Calculated properties

Calculations on the band of the Si-O stretch of OH bonded to Si (mixed with the motion of the slab's own bonds; the higher in wavenumber of 2 such; one mode per cell) at the reacting site after the step Ge-O-H* + HfCl4 → Ge-O-HfCl3* + HCl (earlier: GeCl4 binds at O-H and loses Cl as HCl, then H2O replaces the grafted group's Cl with OH, releasing HCl (three times)) on hydroxylated α-cristobalite SiO2(101) (single silanols, 4.9 OH/nm²) (1.6 nm² surface cell) with GGA-PBEsol (remark: not checked against measurements; the product may have lower forms; rough, from few k-points) yield an IR band intensity per simulation cell (sum over both field directions parallel to the surface) of 160 km/mol.
With GGA-PBEsol, we obtain for the band of the scissor of NH2 bonded to Si (3 modes per cell) at the reacting site after the step N-H* + Hf(NEtMe)4 → N-Hf(NEtMe)3* + HNEtMe on (0001) face of beta-Si3N4 carrying 6.0 NH2 sites and 6.0 NH sites per nm² (1.5 nm² surface cell) (remark: not checked against measurements; the product may have lower forms; rough, from few k-points) an IR band intensity per simulation cell (sum over both field directions parallel to the surface) of 45 km/mol.
With r²SCAN+rVV10, we obtain for the band of the bend of GeH bonded to three Si (2 modes per cell) at the reacting site after the step GeH4(g) → GeH3* + H* (at neighbouring atoms of two dimers in one row (bare Ge and bare Ge)) on clean Si(001)-2×1 (2.4 nm² cell) (remark: not checked against measurements; the product may have lower forms) an IR band intensity per simulation cell (electric field along the surface normal) of 0.1 km/mol.